Simulation summary

* BaHfAu8Sb4 (space group C2/m): rSCAN density of states within about 0.4 eV of the Fermi level 0.381 states/eV per atom